r²SCAN+rVV10 run on Q³ α-cristobalite SiO2(101) surface (4.9 SiOH nm⁻²), band of the Zn-O stretch of O bonded to Hf and Zn (one mode per cell) at the reacting site after the step Zn-O-H* + Hf(NMe2)4 → Zn-O-Hf(NMe2)3* + HNMe2 (earlier: ZnMe2 binds at O-H and loses Me as CH4, then H2O replaces the grafted group's Me with OH, releasing CH4), 1.6 nm² supercell (remark: not checked against measurements; the product may have lower forms) finished: per-cell infrared absorption intensity for light polarized normal to the surface = 27 km/mol
r²SCAN-D4/SMD//B3LYP-D4 run on aqueous oxidation of the Si-H bond of Si-H at a corner of a ten-atom cage cut from silicon and capped with H, as on a (111) face (a cluster model of silicon) by H2O2, explicit solvation by 3 further H2O, 1 mol/L etchant, a pathway other than the lowest identified, oxidation proceeding in one step (remark: this method missed its lab check) finished: ΔG‡(25 °C, largest rise from reactants or any earlier minimum) = 112.7 kJ mol⁻¹
r²SCAN + harmonic transition-state theory run on a regular La-O bond near the interface of amorphous La2O3 on amorphous SiO2, 0.1 Å into the amorphous SiO2 from interface 1, total charge 0, reaction: La-O + H2O → La-OH + H-O (remark: one path at one site in one model; the bonds that change differ from those named; an end point may not be fully relaxed; only H's modes are counted, with one too many at the saddle; no tunnelling; not checked against measurements) finished: factor by which the forward reaction is faster with hydrogen than with deuterium at 125 °C = 1.1, factor by which the forward reaction is faster with hydrogen than with deuterium at 400 °C = 1.0, kr,H/kr,D at 125 °C = 1.0, kr,H/kr,D at 400 °C = 1.0
r²SCAN-D4//ωB97X-D3(BJ) run on electron-impact cracking of TeCl(NiPr2) gas to TeCl⁺ + NiPr2 + 2e⁻ (remark: not checked against measurements) finished: thermodynamic threshold energy at 0 K = 10.59 eV
r2SCAN meta-GGA run on 0.781 at.% S-substituted Ge (Fd-3m, impurity density 3.4×10²⁰ cm⁻³), neutral dopants arranged periodically, fixed undoped r2SCAN cell, without spin-orbit interaction, Ec evaluated at L (remark: not checked against measurements; its carriers are neither clearly free nor bound) finished: energy shift on doping of the lowest component of the split conduction band minimum = -0.612 eV, spectral weight carried by the lowest level arising from the conduction-band-edge splitting = 9 %, E(2nd-lowest split CBM level, doped) − E_CBM(undoped) = -0.021 eV, Bloch spectral weight of the next-to-lowest level of the split CB edge = 74 %, energy shift upon doping of the third-lowest level of the split conduction band minimum = 0.219 eV, third-lowest split CB-edge level spectral weight = 9 %
r2SCAN meta-GGA run on hexagonal La2O3 [P-3m1], C on La's site, net spin 0 μB at charge +1 and 1 μB at charge 0 (remark: one charge is never the lowest (negative U); from an extrapolated curve; such values missed their lab check) finished: reorganisation energy λ for q = 0, starting at the q = +1 equilibrium geometry = 0.95 eV, Huang–Rhys factor in charge state 0, starting from the geometry of charge state +1 = 32
DD-PBE0 on HSE06 geometries run on periclase (magnesium monoxide), N–Ga complex (N_O–Ga_Mg), charge state -1, S = 1/2, approximately C_4v symmetry (remark: this charge is never the stable one) finished: total spin-up minus spin-down population of the Ga atoms = 0.42 electrons, total spin-up minus spin-down population of the Mg atoms = 0.09 electrons, total spin-up minus spin-down population of the N atoms = 0.07 electrons, total spin-up minus spin-down population of the O atoms = 0.43 electrons
TASK on r²SCAN geometries run on MgZnO2(Pmc21):In_Mg 6.25%, 1.3×10²¹ cm⁻³, chemically ordered alloy, periodic neutral impurities, r2SCAN lattice of the undoped host, spin-orbit coupling neglected (remark: not checked against measurements; the mass is rough, as the band is strongly mixed) finished: band velocity renormalization v/v_undoped at the Fermi surface (corrected for Brillouin-zone folding) = 0.89
r²SCAN-D4/SMD//B3LYP-D4 run on aqueous cleavage of the Si-O bond of Si(OH)3-OAs(OH)2 (a cluster model of arsenic-doped oxide) by HF with HCl, 3 additional explicit water molecules, 1 M preassociated etchant, associative pathway (remark: this method missed its lab check) finished: Gibbs free energy of the product complex relative to the separated reactants at 25 °C = -15.4 kJ mol⁻¹
r²SCAN+rVV10 run on bilayer of α-In2Se3-type Al2Te3 (fourfold side down) with its upper layer shifted 5/6 of the cell's long diagonal from AbBcA AbBcA stacking, sites lettered from the bottom, anions in capitals, AbBcA BcCaB is at 1/3 (remark: not checked against measurements; rough, as the gap is nearly or fully closed) finished: energy relative to AbBcA BcCaB stacking = 51.40 meV per unit cell, interlayer distance between facing atomic planes = 3.917 Å, electrostatic potential difference (vacuum above minus vacuum below) = -2505.5 mV
G0W0@ωB97X-D3(BJ)//ωB97X-D3(BJ) run on gaseous B(OMe), name: methoxoboron finished: ionisation energy of occupied level 1, counted from the highest, degenerate levels grouped = 9.4 eV, ionisation energy of occupied level 2, counted from the highest, degenerate levels grouped = 13.4 eV, ionisation energy of occupied level 3, counted from the highest, degenerate levels grouped = 13.8 eV, ionisation energy of occupied level 4, counted from the highest, degenerate levels grouped = 17.2 eV, ionisation energy of occupied level 5, counted from the highest, degenerate levels grouped = 19.1 eV
r2SCAN meta-GGA run on Mo3Si [Pm-3n], Ir on Si's site, rich limits set by the pure elements or spontaneous vacancies, ignoring other compounds (remark: not checked against measurements) finished: solution energy of Ir under Mo-rich conditions, relative to bulk Ir = -0.21 eV, solution energy of Ir under Si-rich conditions, relative to bulk Ir = 1.11 eV
DD-PBE0 on HSE06 geometries run on h-boron nitride [P63/mmc, No. 194], Mg–C complex (Mg_B–C_N), S = 1/2 center of roughly Cs symmetry in charge state +1, lattice constants from experiment finished: total spin-up minus spin-down population of the B atoms = 0.02 electrons, total spin-up minus spin-down population of the C atoms = -0.11 electrons, total spin-up minus spin-down population of the Mg atoms = 0.01 electrons, total spin-up minus spin-down population of the N atoms = 1.08 electrons
r²SCAN+rVV10 run on calcium and tungsten co-doped tetragonal-phase Hf0.5Zr0.5O2 (P42/nmc), at 3.12% and 3.12% of cation sites, respectively, cell and ions relaxed to zero stress, single Hf15Zr15CaWO64 SQS cell finished: mean atomic charge of Ca from Bader analysis = 1.59 e, mean atomic charge of Hf from Bader analysis = 2.74 e, mean atomic charge of Zr from Bader analysis = 2.70 e, mean atomic charge of W from Bader analysis = 3.08 e, mean atomic charge of O from Bader analysis = -1.35 e
r²SCAN on r²SCAN+rVV10 geometries run on bare RuAl(110), surface Al atom (bonded to 6 Ru and 4 Al, and to 2 C of the adsorbate; 0.2 Å below the adsorbate-free surface's top heavy atom) beside intact adsorbed (benzene)(1,3-cyclohexadiene)ruthenium, coverage 1.00 per nm² (remark: partly dissociated, with a bond stretched by over 18%; at best metastable, as a reacted form is lower) finished: ground-state Bader charge of Al = 2.05 e, final-state partial charge on Al from Bader analysis, including the charge of the core hole = 0.76 e
HISS + transition-state theory with r²SCAN prefactors run on oxygen vacancy in amorphous In–Zn–O (In:Zn = 1:5), number of atoms: 150, sample index: 4 (remark: a learned potential made the glass; not checked against measurements) finished: lg(D0 / cm² s⁻¹), charge state +2, Arrhenius fit over 100–400 °C = -0.9
r²SCAN+rVV10 run on Ru(0001), with a quarter layer of O in hcp hollows (2×2), band of the antisymmetric C-H stretch of CH3 bonded to In (4 modes per cell) at the reacting site after the step InMe3 → InMe2* + Me*, 1.0 nm² supercell (remark: the product may have lower forms) finished: mean bond distance of the stretching bonds = 1.092 Å, longitudinal interatomic force constant (Cartesian IFC) of the bond = 30.9 eV/Å²
RPBE run on Nb-doped Σ5 (001) twist grain boundary in fcc Rh, A = 0.72 nm² per solute (remark: only its sign in r2SCAN was checked against measurements) finished: ΔW_sep per solute atom (Rice-Wang), solute at the most stable site of either fracture surface, negative for embrittlement = -0.21 eV
HSE06-D3(BJ)//r²SCAN+rVV10 run on Ge(111) surface with each topmost Ge atom bonded to one H atom, etch step (*Ge)GeH2(OH) + HF(g) + H2O(g) → *GeH + GeH2F(OH)(g) + H2O(g) (HF breaking the last Ge-Ge back bond, with H2O as the proton's relay), 1.25 nm² supercell (remark: not checked against measurements) finished: coadsorption energy E_coads of both reactant molecules (negative = bound) = -1.00 eV, overall reaction energy (isolated reactants to isolated products) = 0.13 eV, reaction energy before product desorption (relative to isolated reactants) = -0.45 eV, ΔE_des for removal of both gas-phase products = 0.58 eV
DD-PBE0 on HSE06 geometries run on alpha-aluminum(III) oxide [R-3c, No. 167], Mg–Mg complex (Mg_Al–Mg_Al), charge 0, spin 1, about Ci symmetry, nucleus: Al with 6 O at 1.83 to 1.98 Å, 1.96 Å from the atom with the most spin, mean of 2 alike finished: ²⁷Al quadrupolar coupling constant = 3.02 MHz, Voronoi spin population of the atom = -0.006 electrons
DD-PBE0 on HSE06 geometries run on zinc-blende indium monophosphide [F-43m, No. 216], S–O complex (S_P–O_P), charge +1, spin 1/2, about Cs symmetry, nucleus: In with 1 O at 2.31 Å and 3 P at 2.56 to 2.58 Å, 3.73 Å from the atom with the most spin (remark: this charge is never the stable one) finished: Voronoi spin population of the atom = 0.056 electrons
HSE06 on r²SCAN geometries run on amorphous In-Ga-Zn-O (In:Ga:Zn = 2:1:3), Zn atom (bonded to 4 O; to 5 O without the defect; 2.37 Å from the defect) at an O vacancy (charge 0; the missing O was bonded to 2 In and 1 Zn; nearest metals In at 1.7 Å, In at 2.2 Å, Zn at 2.4 Å, In at 3.0 Å and In at 3.1 Å) (remark: such values missed their lab check; a learned potential made the glass; the sign means little, as η is near 1) finished: nuclear quadrupole coupling constant C_Q of ⁶⁷Zn = 37.6 MHz
HSE06 ΔSCF on r²SCAN+rVV10 geometries run on bare (001) surface of monoclinic HfO2, surface Hf atom (bonded to 5 O, and to C of the adsorbate; 0.7 Å below the adsorbate-free surface's top heavy atom) beside intact adsorbed InMe3, coverage 0.95 × 10¹⁴ cm⁻² (remark: its lab check passed, but had no case like this; the surface is metastable, as it has a lower form; its calibration, in a metal, may not carry over; less sure for a transition metal in a compound) finished: Hf 4f7/2 core-level binding energy (CLBE, from the surface's pre-adsorption vacuum level, aligned to one measured peak) = 22.12 eV
TASK on r²SCAN geometries run on MgZnO2(Pmc21):H_O 6.25%, 2.6×10²¹ cm⁻³, ordered alloy, periodic array of neutral dopants, site beside 2 Mg and 2 Zn, at the undoped r2SCAN lattice, site symmetry m, no spin-orbit coupling (remark: the same calculation in HSE06 missed its lab check; another form is close in energy, and other methods may prefer it) finished: calculated host band gap change from the same number of free electrons alone (jellium countercharge, no dopant atoms) = -0.184 eV, optical bandgap increase of the undoped host with as many excess electrons in a homogeneous neutralizing background = 1.350 eV, electron optical effective mass (undoped host, same electron concentration, jellium background) = 0.593 m_0, unscreened plasma energy ħω_p of the undoped host at the same electron density in jellium = 2.48 eV